Simulation summary

Compound	Symmetry	System	Functional	Result	lab value
α-PbO2-type zinc fluoride	-	-	DFT-r2SCAN	E_hull 0.0 meV atom⁻¹; cohesive energy (E_coh) 3.66 eV atom⁻¹; calculated density 5.05 g/cm³	ZnF2 (P42/mnm): cohesive energy 3.63 eV per atom (heats of formation); ZnF2 (tetragonal, P42/mnm): density 4.84 g/cm³
AgV₃O₈	P2₁/m, No. 11	(001) slab, top layer Ag, then O, from the bulk band edges	DFT-HSE06	electron affinity χ 5.09 eV	-